DFT results

r2SCAN gives the point defect Ga(In) in blue gold (In2Au) (1/16 substitution) (remark: doubtful) a DOS near E_F (about ±0.4 eV) of 0.301 states/eV per atom. PBEsol predicts that the point defect Co(Ir) (next to 12 Ir) in Ir7Mo [Fm-3m] (1/28 substitution) has a DOS near E_F (about ±0.4 eV) of 0.809 states/eV per atom and a spin polarization P close to the Fermi level of -1.12 %.